Calculated properties

formula, space group, case, theory, remark, result
Al, "Fm3̄m, #225", "Ti_Al-B_i pair, supercell of 108 sites, pair distance 2.18 Å, 4 shared host neighbours, B with 5 neighbouring Al", PBEsol on rescaled r2SCAN geometries, "not checked against measurements; takes r2SCAN's k-mesh correction, which is too large for this functional; the interaction reaches far, so further shells and periodic images may matter", binding energy of the complex (positive if association is favoured) 0.251 eV
Pd5Al3, Pbam, "r2SCAN structure, axes c < a < b", r2SCAN+SOC, -, "ρ₀λ product along a (constant mean free path approximation) 20.7 ×10⁻¹⁶ Ω m²; product of bulk resistivity and electron mean free path for current along b, with constant mean free path 18.1 ×10⁻¹⁶ Ω m²; (ρ₀λ)_c, constant mean free path 15.2 ×10⁻¹⁶ Ω m²; resistivity × mean free path (constant MFP, based on direction-averaged conductivity) 17.7 ×10⁻¹⁶ Ω m²"
oxygen-deficient Al-doped rutile TiO₂ (2 Ti-site Al and 1 O vacancy in 16 f.u.), -, "(110) epilayer, 0% biaxial strain, most stable atomic arrangement identified, sp. gr. Cm", GGA-PBEsol, not checked against measurements; for one orientation of the dopants, "frequency of the lowest optical mode at Γ in the 47-atom cell without LO-TO splitting 65 1/cm; ω_max(Γ) (optical modes, 47-atom cell, no LO-TO splitting) 883 1/cm"
the aqueous cleavage of the Si-N bond of Si(OH)2-NH in the ring Si(OH)2NH(SiH2NH) (a cluster model of silicon nitride) by OH⁻, -, "3 further explicit waters, etchant at 1 mol/L, associative path", ωB97M-V/SMD//B3LYP-D4, this method missed its lab check, electronic energy change on forming the reactant complex from the isolated reactants -78.8 kJ mol⁻¹; electronic energy ΔE of the first TS (formation of the silicon-oxygen bond) with the isolated reactants as zero -33.4 kJ mol⁻¹; electronic energy of INT (adduct) relative to infinitely separated reactants -85.4 kJ mol⁻¹; TS2 electronic energy referenced to the free reactants (Si-N bond-breaking step involving 2 H transfers) -74.5 kJ mol⁻¹; product complex (PC) electronic energy relative to infinitely separated reactants -182.7 kJ mol⁻¹
the gas-phase dissociation TeOCl → TeCl + O, -, -, ωB97M-V//ωB97X-D3(BJ), not checked against measurements, D_0 3.46 eV
"short-circuited metal-insulator-metal stack (metal: Mo(110), insulator: wurtzite Al₀.₆₇Sc₀.₃₃N(0001))", -, "8 cation planes thick, ordered alloy with zigzag chains of the rarer cation, bcc Mo strained to fit the film, abrupt single-domain model, with 1 N added for each outermost cation at its top interface, polarized toward the top interface, at the interface that the polarization points toward", r2SCAN+rVV10, not checked against measurements, interlayer spacing between the last cation layer of the film and the first electrode layer 3.13 Å; first-layer buckling of the electrode 0.33 Å; Bader charge per unit area of the electrode half nearer the interface 9.47 e/nm²; average atoms-in-molecules (AIM) charge q(N) of the film's outermost nitrogen -1.80 e; maximum height of the film's N atoms above its outermost cation plane 2.36 Å
phosphorus-doped oxide (PSG) with 1 P per 8 Si (Si₃₂P₄O₇₄ cell), -, "reaction Si-O + H2O → Si-OH + H-O of one molecule with one Si-O bond, attack on Si bonded to 4 O, cleaving one typical 1.62 Å bond to O that bridges 2 Si at 137°", r2SCAN on r2SCAN+rVV10 geometries, not checked against measurements; the glass is a bond-switching model; includes a lasting rearrangement of the glass, insertion energy of the intact molecule from the gas phase to a site beside the bond in the empty glass -0.28 eV
low-density a-InGaZnO₄ (ρ = 5.24 g/cm³), -, "Zn atom (bonded to 4 O; 3.48 Å from the defect) at interstitial H (charge +1; as a hydroxyl; nearest metals Zn at 2.7 Å, Zn at 2.7 Å, Zn at 2.7 Å, Zn at 3.5 Å and In at 3.8 Å)", HSE06 on r2SCAN geometries, such values missed their lab check; a learned potential made the glass, electric quadrupole interaction constant C_Q(⁶⁷Zn) 28.4 MHz